DFT results

Calculations on diffusion of tantalum-site nickel via tantalum vacancies in B1 TaC (path: the lowest for long-range travel) with DFT (r2SCAN) (remark: a rival form or path lies close; not checked against measurements) yield a migration volume (positive if pressure raises the barrier) of 6.4 Å3, a lowest slope of migration energy vs. tensile biaxial strain in the (001) plane among hop orientations of -310 meV/%, a maximum ∂Em/∂ε_biax over orientations, (001) plane, tensile strain positive of -155 meV/%, a minimum strain derivative of the migration barrier over orientations, uniaxial stress along [100] (tensile strain positive) of -150 meV/% and a max. dE_m/dε over orientations (uniaxial stress ∥ [100], tensile ε > 0) of -19 meV/%.

With DFT (r2SCAN), we obtain for manganese interstitial migration in rhombohedral perovskite LaAlO₃ (path: the lowest for long-range travel along one line, charge 0) (remark: rough, as the host's stress is far from linear; a rival form or path lies close; not checked against measurements) a migration volume (positive if pressure raises the barrier) of 4.6 Å3.